Calculated properties

Rh_i in amorphous TiB2 (largest interstitial voids as initial sites, relaxed, arithmetic mean over sites) was studied in RPBE on r²SCAN geometries (remark: not checked against measurements; a learned potential made the glass; the glass settled further at some sites), where its solution energy referenced to bulk Rh equals -1.03 eV. Within ωB97M-V//ωB97X-D3(BJ), gaseous RuCpCl(CO) (name: carbonylchloro(cyclopentadienyl)ruthenium) is found to have a ruthenium 4d content of the orbital vacated by vertical electron removal of 61 %, a chlorine 3p content of the orbital vacated by vertical electron removal of 18 %, a carbon 2p content of the orbital vacated by vertical electron removal of 11 % and an RMS radius of the orbital vacated by vertical ionization of 1.7 angstrom. Within HSE06 on r²SCAN geometries, a Zn atom (bonded to 4 O at 1.94 to 1.99 Å) in amorphous InGaZnO4 (a-InGaZnO4) (pristine, quenched model 7) (remark: such values missed their lab check; a learned potential made the glass) is found to have a C_Q (e²qQ/h) of ⁶⁷Zn of 17.7 MHz. Within harmonic transition-state theory on rev-vdW-DF2, the reaction CHCCHCCCH* → CHCCCHCC* + H* on Ru(10-11) (remark: this method missed its lab check on barriers) is found to have a log10(k1/s⁻¹), forward step, T = 200 °C of 6.2, a log10(k1/s⁻¹), forward step, T = 300 °C of 7.4, a log10(k1/s⁻¹), forward step, T = 400 °C of 8.3 and a 300 °C reverse rate constant per site at unit coverages, log10(k/s⁻¹) of 5.6.